Computed values

formula & case & theory & remark & rise of the OSiF2(OH) (at 10.3 fs) [Å] & rise of the OSiF2(OH) (at 20.8 fs) [Å] & rise of the OSiF2(OH) (at 34.3 fs) [Å] & rise of the OSiF2(OH) (at 49.3 fs) [Å] & rise of the OSiF2(OH) (at 71.8 fs) [Å] & rise of the OSiF2(OH) (at 101.8 fs) [Å] \\
\hline
reconstructed a-SiO$_2$ surface with free OH groups, further modified with 5.5 HF per nm² & recoil ejection of OSiF2(OH) from the surface, one run with OSiF$_2$(OH) recoiling as a unit at an initial 14.4 eV along the outward normal, bound to the surface by 1 O–Si bond, its O starting 2.54 Å below the uppermost atom, 1.45 nm² supercell at 0 K & r2SCAN molecular dynamics & a learned potential made the glass & 0.530 & 1.01 & 1.54 & 2.01 & 2.50 & 3.01 \\